Within r²SCAN on r²SCAN+rVV10 geometries, a surface Mo atom (bonded to 10 Mo, and to Cl and W of the adsorbate; 0.1 Å above the adsorbate-free surface's top heavy atom) beside intact adsorbed WOCl4 on clean Mo(110) (adsorbed at an areal density of 0.89/nm²) (remark: partly dissociated, with a bond stretched by over 18%; at best metastable, as a reacted form is lower) is found to have a ground-state partial charge on Mo from Bader analysis of 0.20 e and a QTAIM charge of Mo in the presence of the core hole, including the hole's charge of -0.23 e.